First-principles data

r2SCAN+rVV10 gives As2CsH2O8Sc (P21/c, monoclinic) a calculated smallest valence-to-conduction band separation at the same k-point of 4.78 eV. r2SCAN+U gives CaMn4O5 (R-3m, rhombohedral) a largest local moment of 4.28 μ_B, a saturation magnetic polarisation J_s of 0.00 T and an E(lowest non-FM order) − E(FM) of -54 meV per magnetic atom.